Computed values

orthorhombic Na6Cl5I (Cmmm)
functional: PET-MAD-S 1.6 (machine-learned potential)
remark: without LO-TO splitting
maximum zone-center phonon frequency (no LO-TO splitting): 254 cm-1